With PBEsol, we obtain for tetragonal HfVO4 (I-4m2) (magnetic moments reversed on every other (110) plane) a largest spin moment on one atom of 0.588 μB and an energy relative to the ferromagnetic start of 73.32 meV per V atom. With PBEsol, we obtain for monoclinic scandium niobate (ScNbO4) (P21) (remark: doubtful) a hole mass (harmonic mean over directions) of 1.651 m_e. With MACE-MPA-0 (machine-learned potential), we obtain for orthorhombic In2GaPSb2 (Imm2) a volume of 30.5 Å³ per atom. Calculations on hexagonal ordered CdS0.5Se0.5 (P-6m2) (+1.2% isotropic strain within the (0001) plane) with PBEsol yield a lowest optical phonon at the zone centre (negative if imaginary) of 55.57 cm⁻¹. With LDA, we obtain for monoclinic manganese metavanadate (MnV2O6) (C2/m) (fixed CoV2O6 cell) a largest spin moment on one atom of 3.915 μB. Calculations on cubic Ba2SnTiO6 (Fm-3m) with PBE0 yield a calculated band gap of 4.98 eV. Calculations on a sheet of LuInAsCl with PBEsol (remark: doubtful) yield an electron affinity of 3.30 eV. Calculations on tetragonal Hf2ZrO6 (I4/mmm) (under 4 GPa pressure) with PBEsol yield a calculated smallest direct gap of 3.657 eV.